Gd<sub>2</sub>Pd<sub>4</sub>SiGe<sub>3</sub> (Amm2) / SevenNet-0 (machine-learned potential) / isotropic shear modulus μ (Hill approximation) 24.50 GPa / Young's modulus E in the Hill approximation 68.51 GPa / Γ-point frequency of the computational cell's topmost phonon branch 321.0 cm-1 / ΔH<sub>mix</sub> relative to GdPd<sub>2</sub>Si<sub>2</sub> (I4/mmm) and GdPd<sub>2</sub>Ge<sub>2</sub> (I4/mmm) -13.04 meV per atom / Poisson's ratio (Voigt–Reuss–Hill average) 0.398 / longitudinal acoustic velocity (polycrystalline average) 4.050 km s⁻¹
Pb4SnSSe4 (I4/m) / PET-OMat-S (machine-learned potential) / isotropic shear modulus μ (Hill approximation) 23.15 GPa / Young's modulus E in the Hill approximation 59.55 GPa / C11 99.61 GPa / C12 26.68 GPa / C13 13.35 GPa / C33 111.4 GPa
BaPtGa<sub>3</sub> intermetallic (I4mm) / PET-MAD-S 1.6 (machine-learned potential) / isotropic shear modulus μ (Hill approximation) 29.52 GPa / Young's modulus E in the Hill approximation 77.20 GPa / C11 112.9 GPa / C12 23.88 GPa / C13 57.16 GPa / C33 104.2 GPa
Pb4SeTeS2 (Cmmm, orthorhombic) / GGA-PBEsol / isotropic shear modulus μ (Hill approximation) 29.70 GPa / Young's modulus E in the Hill approximation 75.24 GPa / Poisson's ratio (Voigt–Reuss–Hill average) 0.267 / longitudinal acoustic velocity (polycrystalline average) 3.402 km s⁻¹ / polycrystalline transverse sound velocity 1.919 km s⁻¹ / θ<sub>D</sub> from the mean sound velocity 208.5 K